Computed values

Q: What does DD-PBE0 on HSE06 geometries give for the Mg-N pair (Mg_Si–N_O) in quartz (silicon dioxide) (No. 154) (charge 0, spin 1/2, about C1 symmetry, nucleus: O with 2 Si at 1.60 to 1.62 Å, 2.76 Å from the atom with the most spin)?
A: The a_iso(¹⁷O) is -8.90 MHz, the oxygen-17 anisotropic hyperfine constant b, defined by A∥ = a + 2b is -2.13 MHz, the e²qQ/h for ¹⁷O is -5.76 MHz and the Voronoi spin population of the atom is 0.012 electrons.

Task: estimate the DD-PBE0 on HSE06 geometries result for Mg on Hf's site next to a vacancy of O in monoclinic HfO2 (P21/c) (charge -1, spin 1/2, on the O site with 3 Hf at a mean 2.08 Å, about C1 symmetry, nucleus: O with 3 Hf at 2.05 to 2.11 Å, 2.11 Å from the atom with the most spin).
Answer: a_iso(¹⁷O) -6.95 MHz, oxygen-17 anisotropic hyperfine constant b, defined by A∥ = a + 2b -3.57 MHz, e²qQ/h for ¹⁷O -1.21 MHz and Voronoi spin population of the atom 0.056 electrons